DFT results

zinc indium tin oxide glass (In/(Zn+In+Sn) = 0.34, Sn/(Zn+In+Sn) = 0.26); r2SCAN+rVV10 (remark: a learned potential made the glass); dens.: 6.441 g/cm3; tensile modulus: 115.253 GPa; average cation CN: 5.258; average bond length: 2.084 Å; per-atom formation energy: -1.709 eV per atom